Simulation summary

| compound | symmetry | functional | remark | mixing enthalpy with respect to C2 Zn2Sn2PSb3 and C2 Zn2Sn2PBi3 [meV per atom] |
|---|---|---|---|---|
| ordered ZnSnP0.5Sb0.5Bi | P1 | r2SCAN | doubtful: it includes the strain energy of another functional's geometry | -0.854 |